r²SCAN predicts that a neutral Te-on-Zn antisite (site 6 of 7) in CdZn₇SeTe₇ [P1, No. 1] (32-atom simulation cell) has an average nearest-neighbor outward relaxation at the defect site of 0.280 Å and a largest host-atom relaxation distance of 0.549 Å.
PET-OMAD-S (machine-learned potential) predicts that SrLaAg2Ge2 [P-3m1] (remark: doubtful: it relaxed to a cell whose proportions differ from the given one's by over 8%) has a lowest zone-center optical phonon frequency (negative if imaginary) of 54.70 cm-1.
LDA gives the (11-20) surface of BaRhBiO6 [P312] (8.1 Å film) a largest local magnetic moment (spin contribution) of 0.331 Bohr magnetons.
PBEsol gives Hf₄Pt₂NiPdGe₄ [Cm, No. 8] an E_f of -0.87 eV per atom.
r2SCAN+rVV10 gives a neutral vacant Se site (next to 2 Hf and 1 Sn) in a sheet of HfSn₂S₂Se₄ (27-atom simulation cell) a VBM depth below vacuum of 6.03 eV.
r²SCAN gives In-site Au (4-fold site) in Ba₂Mg₄In₃Ga [C222, No. 21] (1 in every 9 substituted) a substitution energy E_sub of -0.78 eV.
MS0 gives InSb₃S₆ [P2₁/m, No. 11] a calculated bandgap energy of 0.72 eV.
PET-OMat-S (machine-learned potential) predicts that V₂WPd₁₂ [I4/m, No. 87] has an average volume per atom of 14.9 Å^3/atom.
HSE06 predicts that CdPb₃Ta₄O₁₄ [R3̄m, No. 166] has a ΔH_mix relative to Pb₂Ta₂O₇ (Fd3̄m) and Cd₂Ta₂O₇ (Fd3̄m) of -27.90 meV atom⁻¹.
TM gives a neutral vacant Nb site (site 3 of 3) in Nb₂TiC₃ [C2/m, No. 12] (36-atom simulation cell, with respect to the elemental phases) (remark: doubtful: it includes the strain energy of another functional's geometry) a formation enthalpy of 6.03 eV.
PET-MAD-S 1.6 (machine-learned potential) gives Sr₃Cu₂In₄ [C2/m, No. 12] a lowest zone-center optical phonon frequency (negative if imaginary) of 43.22 cm-1.
LDA predicts that Al₂PAs [I4̄2d, No. 122] (remark: doubtful: it includes the strain energy of another functional's geometry) has an E_f of -0.53 eV per atom.